First-principles data

Formula  System  Functional  Largest angle subtended at Sn by Cl and O [degrees]
gaseous SnCl3(OSiH3)⁻  doublet, anion of: trichloro(siloxo)tin  ωB97X-D3(BJ)  99